Computed values

Task: estimate the LMBJ result for HgZn₂Te₃ in C222₁.
Answer: directionally averaged hole effective mass (harmonic mean) 0.286 m_e

Task: estimate the r²SCAN+D3(BJ)-ATM result for ordered Al₀.₅InGa₀.₅SSe₂ in P1.
Answer: directionally averaged hole effective mass (harmonic mean) 1.259 m_e

Task: estimate the BEEF-vdW result for RuAsP in Pmn2₁ (remark: doubtful).
Answer: directionally averaged hole effective mass (harmonic mean) 0.316 m_e

Q: What does r2SCAN give for BeNa₂SnS₄ in I4̄?
A: The directionally averaged hole effective mass (harmonic mean) is 0.685 m_e.